compound; case; method; remark; energy barrier with respect to the adsorbed state [eV]; transition-state energy relative to the separated reactants [eV]
a-SiO2 (4.1 OH/nm²); reaction OH* + FC6H4NH2 → C6H5FN* + H2O, 1.45 nm² surface unit cell; HSE06-D3(BJ)//r2SCAN+rVV10; "r2SCAN+rVV10 missed its lab check on barriers; one patch of a glass that a learned potential made; the slab has a lower form"; 1.66; 0.45